When the reaction [C5H7O2]* + Hf(NMe2)4 → NMe2* + [C5H7O2]Hf(NMe2)3 (Hf(NMe2)4 = tetrakis(dimethylamido)hafnium) at a full inhibitor layer of acetylacetone (enol) (bound by Hacac + NH2* → C5H7O2* + NH3; 3.4 per nm²) on amorphous Si3N4 with 4.3 NH2 and 4.3 NH per nm² (1.16 nm² cell) is calculated with optB88-vdW//r2SCAN+rVV10 (remark: not checked against measurements; from a constrained structure, not a true saddle; its edge-sharing tetrahedra may be unusually reactive; one patch of a glass that a learned potential made; other bonds change too; the slab has a lower form), the TS energy relative to separated reactants is 4.33 eV and the surface reaction barrier starting from the adsorbed state is 5.50 eV.

When the reaction O-H* + Ru(PhEt)(Et-chd) → O-Ru(PhEt)(Et-chd·H)* (Ru(PhEt)(Et-chd) = (1-ethyl-1,4-cyclohexadiene)(ethylbenzene)ruthenium) at a full inhibitor layer of acetic acid (bound by AcOH + OH* → C2H3O2* + H2O; 3.4 per nm²) on OH-terminated amorphous SiO2 (4.1 OH nm⁻²) (1.45 nm² supercell) is calculated with r2SCAN+rVV10 (remark: not checked against measurements; a spectator ligand has slipped on or left its metal; an unconfirmed saddle; one patch of a glass that a learned potential made; the slab has a lower form), the TS energy relative to separated reactants is 1.91 eV, the surface reaction barrier starting from the adsorbed state is 2.73 eV and the shift of the transition-state energy by the inhibitor, inhibited less uninhibited surface, each at its best site is 2.71 eV.

We ran rev-vdW-DF2//r2SCAN+rVV10 on the reaction HfCp(NMe2)3 → Hf(C5H5)(NMe2)2* + NMe2* (HfCp(NMe2)3 = (cyclopentadienyl)tris(dimethylamido)hafnium) at a full inhibitor layer of methanesulfonic acid (bound by MeSO3H → CH3SO3* + ½ H2; 5.7 per nm²) on bare Ru(0001) (1.57 nm² cell) (remark: not checked against measurements; a structure isn't fully relaxed; an inhibitor lifts off the surface, over an unknown barrier; from a constrained structure, not a true saddle; includes a rearrangement of the surface; its electronic state is in doubt; the inhibitors move aside, over an unknown barrier) and found that its TS energy relative to separated reactants is 3.74 eV, its surface reaction barrier starting from the adsorbed state is 4.38 eV and its shift of the transition-state energy by the inhibitor, inhibited less uninhibited surface, each at its best site is 5.52 eV.

When the reaction O-[C4H12NSi]* + HfCl4 → O-HfCl3* + [C4H12NSi]Cl at a full inhibitor layer of bis(dimethylamino)dimethylsilane (bound by SiMe2(NMe2)2 + H* → SiC4H12N* + C2H7N; 1.4 per nm²) on Cu2O(100) with a bridging OH density of 5.6 nm⁻², as a model of the native oxide on Cu (1.43 nm² supercell) is calculated with r2SCAN+rVV10 (remark: not checked against measurements), the TS energy relative to separated reactants is 0.33 eV, the surface reaction barrier starting from the adsorbed state is 2.11 eV, the reaction energy to the adsorbed products, relative to the separated reactants is -1.13 eV and the ΔE_rxn (separated reactants → separated products) is -0.27 eV.

When the reaction F* + HfCl4 → Cl* + HfFCl3 on non-crystalline Al2O3 with an areal fluorine density of 7.2 atoms nm⁻² (1.11 nm² supercell) is calculated with HSE06-D3(BJ)//r2SCAN+rVV10 (remark: r2SCAN+rVV10 missed its lab check on barriers; a higher saddle may lie on the way; a lower path may exist; one patch of a glass that a learned potential made; other bonds change too; the saddle may be that of another motion; the slab has a lower form), the TS energy relative to separated reactants is -0.82 eV.

When the reaction HfCp(NMe2)3 → Hf(C5H5)(NMe2)2* + NMe2* (HfCp(NMe2)3 = (cyclopentadienyl)tris(dimethylamido)hafnium) at a full inhibitor layer of benzaldehyde (bound by benzaldehyde → C7H5O* + ½ H2; 2.0 per nm²) on clean tungsten (110) surface (1.48 nm² supercell) is calculated with r2SCAN+rVV10 (remark: not checked against measurements; from a constrained structure, not a true saddle; the inhibitors move aside, over an unknown barrier), the TS energy relative to separated reactants is 2.35 eV, the surface reaction barrier starting from the adsorbed state is 3.35 eV and the shift of the transition-state energy by the inhibitor, inhibited less uninhibited surface, each at its best site is 5.32 eV.

When the reaction O-H* + Hf(MeCp)2Me(OMe) → O-Hf(MeCp)2(OMe)* + CH4 (Hf(MeCp)2Me(OMe) = methoxo(methyl)bis(methylcyclopentadienyl)hafnium) at a full inhibitor layer of acetylacetone (enol) (bound by Hacac + OH* → C5H7O2* + H2O; 3.3 per nm²), less one molecule per cell, on OH-terminated amorphous HfO2 (6.7 OH nm⁻²) (1.19 nm² supercell) is calculated with ωB97M-V//r2SCAN+rVV10 (remark: not checked against measurements; an unconfirmed saddle; one patch of a glass that a learned potential made), the TS energy relative to separated reactants is 1.20 eV, the surface reaction barrier starting from the adsorbed state is 2.18 eV and the shift of the transition-state energy by the inhibitor, inhibited less uninhibited surface, each at its best site is 1.69 eV.

When the reaction Ru(tmm)(CO)3 → C7H5O3Ru* + H* (by C-H scission; Ru(tmm)(CO)3 = tricarbonyl(trimethylenemethane)ruthenium) at a full inhibitor layer of aniline (bound by aniline → C6H6N* + ½ H2; 2.0 per nm²), less one molecule per cell, on bare Co(0001) (1.47 nm² cell) is calculated with optB88-vdW//r2SCAN+rVV10 (remark: not checked against measurements; other bonds change too; the inhibitors move aside, over an unknown barrier; the top may be a constrained point on the way into the layer), the TS energy relative to separated reactants is -0.05 eV and the shift of the transition-state energy by the inhibitor, inhibited less uninhibited surface, each at its best site is 1.91 eV.

We ran optB88-vdW//r2SCAN+rVV10 on the reaction [C5HF6O2]* + Hf(NMe2)4 → NMe2* + [C5HF6O2]Hf(NMe2)3* (Hf(NMe2)4 = tetrakis(dimethylamido)hafnium) at a full inhibitor layer of hexafluoroacetylacetone (enol) (bound by Hhfac → C5HO2F6* + ½ H2; 2.7 per nm²) on clean copper (111) surface (1.48 nm² supercell) (remark: not checked against measurements; from a constrained structure, not a true saddle) and found that its TS energy relative to separated reactants is 0.61 eV and its surface reaction barrier starting from the adsorbed state is 1.44 eV.

We ran rev-vdW-DF2 on r2SCAN+rVV10 geometries on the reaction Si-N + H2O → Si-OH + H-N of one molecule with one Si-N bond in amorphous SiCN:H with a hydrogen content of 39 at.% (simulation cell Si36N22C28H54) (local environment of one bond chosen for a low-lying saddle point: length 1.77 Å, target Si attached to 2 N and 2 C, departing N attached to 1 H and 2 Si at 116° and 118° relative to the bond) (remark: barely checked against measurements; the glass is a bond-switching model; probably about 0.2 eV too low, to judge by coupled cluster on molecules; leaves out any barrier to the bond's final parting) and found that its relative TS energy ΔETS (w.r.t. the gas-phase reactant and guest-free glass) is 0.42 eV and its Ea (from the molecule's lowest state next to the bond) is 0.83 eV.

When the reaction MoO2Cl2 → MoO2Cl* + Cl* at a full inhibitor layer of butanal (bound by butanal → C4H7O* + ½ H2; 5.9 per nm²) on clean molybdenum (110) surface (1.54 nm² supercell) is calculated with rev-vdW-DF2//r2SCAN+rVV10 (remark: not checked against measurements; from a constrained structure, not a true saddle; the inhibitors move aside, over an unknown barrier), the TS energy relative to separated reactants is 1.25 eV.

When the reaction Si-CH3 + HCl → Si-Cl + CH4 of one molecule with one Si-CH3 bond in porous OSG low-k dielectric (SiCOH) with Si:CH3 = 3:2 (represented by Si27C18O45H54) (mean of representative bonds, n = 3) is calculated with r2SCAN on r2SCAN+rVV10 geometries (remark: barely checked against measurements; the glass is a bond-switching model; probably about 0.2 eV too low, to judge by coupled cluster on molecules), the relative TS energy ΔETS (w.r.t. the gas-phase reactant and guest-free glass) is 1.83 eV and the Ea (from the molecule's lowest state next to the bond) is 2.03 eV.

When the reaction Mo(PhEt)2 → Mo(PhEt)* + PhEt* (Mo(PhEt)2 = bis(ethylbenzene)molybdenum) at a full inhibitor layer of bis(dimethylamino)dimethylsilane (bound by SiMe2(NMe2)2 → SiC4H12N* + C2H6N*; 1.1 per nm²), less one molecule per cell, on bare TiN(100) (1.78 nm² cell) is calculated with optB88-vdW//r2SCAN+rVV10 (remark: not checked against measurements; a structure isn't fully relaxed; from a constrained structure, not a true saddle), the TS energy relative to separated reactants is -1.33 eV and the shift of the transition-state energy by the inhibitor, inhibited less uninhibited surface, each at its best site is -1.17 eV.